Computed values

rev-vdW-DF2 gives H2 on Ru/Si-terminated CsCl-type RuSi(110) precovered with 15.4 F atoms per square nanometre (0.97 nm² cell) (remark: the surface itself rearranges; the layer rearranges into a lower form than its reference; an adsorbed state may be short-lived; the layer has a lower arrangement that the search missed; the search may have missed a lower arrangement of the layer; may include a further rebuilding of the surface; the layer is metastable) a net Bader charge of the adsorbate of 0.03 e, a change in surface work function after adsorption of -0.09 eV and a highest harmonic vibrational frequency of the adsorbate of 2523 cm-1.
rev-vdW-DF2 gives Co(CH3CH(CH2)NC(CH3)NCH(CH3)CH3) adsorbed on Co/Si-terminated CoSi(100) precovered with 15.4 Si per nm² (1.56 nm² cell) (remark: the surface itself rearranges; the layer rearranges into a higher form than its reference, and a lower one may exist; the layer is metastable) a net Bader charge of the adsorbate of -1.64 e, a change in surface work function after adsorption of -0.99 eV and a highest harmonic vibrational frequency of the adsorbate of 3116 cm-1.
rev-vdW-DF2 gives H2O on Ru(10-15) + 1.2 chd/nm² precoverage (1.69 nm² cell, chd: 1,3-cyclohexadiene) a net Bader charge of the adsorbate of -0.02 e, a change in surface work function after adsorption of 0.02 eV and a highest harmonic vibrational frequency of the adsorbate of 3420 cm-1.
rev-vdW-DF2 predicts that NiCl adsorbed on Al/Ni-terminated NiAl(110) precovered with 5.3 C2H5 per nm² (0.94 nm² cell) (remark: an adsorbed state may be short-lived; the layer has a lower arrangement that the search missed) has a net Bader charge of the adsorbate of -0.72 e, a change in surface work function after adsorption of -0.09 eV and a highest harmonic vibrational frequency of the adsorbate of 289 cm-1.
rev-vdW-DF2 gives MoCp2Cl2 adsorbed on Mo(110) precovered with 11.4 Si per nm² (1.75 nm² cell) (remark: the surface itself rearranges) a net Bader charge of the adsorbate of -0.02 e, a change in surface work function after adsorption of -1.02 eV and a highest harmonic vibrational frequency of the adsorbate of 3175 cm-1.